Calculated properties

Crystal	System	Theory	Remark	In 1s XPS binding energy shift (initial-state approximation) referenced to the mean of all In sites in the defect-free film [eV]	Initial-state ΔBE(In 1s) vs. the same atom without the defect [eV]
low-density non-crystalline InGaZnO₄ (mass density 5.24 g/cm³)	In atom (bonded to 5 O; 3.95 Å from the defect) at interstitial H (charge +1; as a hydroxyl; nearest metals Ga at 2.4 Å, Ga at 2.5 Å, Ga at 2.5 Å, Ga at 2.6 Å and Zn at 2.8 Å)	r²SCAN	not checked against measurements; a learned potential made the glass; without the cell's charged background, about 0.2 eV higher per unit of positive charge; with the core hole its sign may differ	-0.30	0.06